DFT results

crystal & space group & system & functional & result \\
\hline
VNCl$_4$ & P$\bar{1}$, #2 & O substitutional on N, 1 in every 6 substituted & r2SCAN+D3(BJ) & cell parameter a 5.907 Å; b lattice parameter 7.193 Å; c lattice constant 7.436 Å; average distance from the dopant site to its 2 nearest neighbors 1.672 Å; relative change in volume per atom -0.318 % \\
Sc3TiNi4 & Fmmm & - & DFT (PBEsol) & cell parameter a 6.185 Å; b lattice parameter 6.201 Å; c lattice constant 12.28 Å; density 5.887 g/cm³; average nearest-neighbour interatomic distance 2.639 Å; mean bond length at the Ni site for 14-fold coordination 2.852 Å \\